Simulation summary

* Au1 Cu2(11-20) surface (P-3m1), 5.4 Å thick: GGA-PBE N(E) within ~0.2 eV of E_F 0.390 states/eV per atom
* Ge1 Ni1 Pd1 Si1, slab model of the (100) surface, about 8 Å thick, orientation given in the ordered crystal's axes, with platinum in place of the outermost germanium: GGA-PBE N(E) within ~0.2 eV of E_F 0.532 states/eV per atom
* CaSi (calcium monosilicide), slab model of the (001) surface, about 8 Å thick, with lanthanum in place of the outermost calcium: GGA-PBE N(E) within ~0.2 eV of E_F 0.443 states/eV per atom
* full-Heusler Co2FeSi(110) surface, 7.9 Å thick: GGA-PBE N(E) within ~0.2 eV of E_F 0.593 states/eV per atom, spin polarisation of the electronic states near the Fermi level -20.73 %, largest atomic spin magnetic moment 2.929 μ_B
* Mo1 Se4 Ta1 (Cm), freestanding sheet, thickness 1 layer: LDA N(E) within ~0.2 eV of E_F 0.576 states/eV per atom
* AuCu3-type LaPd3: LDA N(E) within ~0.2 eV of E_F 0.250 states/eV per atom, ⟨v_F⟩ 7.332 10⁵ m/s
* Ir1 Pt1 Si2(010) surface (Pmc21), 18.1 Å thick: optB88-vdW N(E) within ~0.2 eV of E_F 0.172 states/eV per atom
* Mo2 W3(100) surface (C2/m), 10.6 Å thick: GGA-PBEsol N(E) within ~0.2 eV of E_F 0.712 states/eV per atom
* Al1 Cu1(11-20) surface (P-6m2), 7.0 Å thick: GGA-PBE N(E) within ~0.2 eV of E_F 0.313 states/eV per atom
* CaBi2 (Cmcm), (001) surface, 11.3 Å film: GGA-PBE N(E) within ~0.2 eV of E_F 0.607 states/eV per atom
* Ni2B (I4/mcm), (101) surface, 6.4 Å film: vdW-DF-cx N(E) within ~0.2 eV of E_F 0.647 states/eV per atom
* TaB (tantalum monoboride), slab model of the (001) surface, about 8 Å thick, with niobium in place of the outermost tantalum: BLYP (remark: doubtful) N(E) within ~0.2 eV of E_F 0.285 states/eV per atom
* Mo (Im-3m), (001) surface, 6.3 Å film: r²SCAN N(E) within ~0.2 eV of E_F 1.292 states/eV per atom
* Pt1 Si2 Ti1(100) surface (Pmn21), 4.0 Å thick: LDA N(E) within ~0.2 eV of E_F 0.621 states/eV per atom
* SrNi2Ge2 (I4/mmm): GGA-PBE N(E) within ~0.2 eV of E_F 0.634 states/eV per atom
* face-centered cubic aluminum(110) surface, 9.9 Å thick: PBE+D3(BJ) N(E) within ~0.2 eV of E_F 0.522 states/eV per atom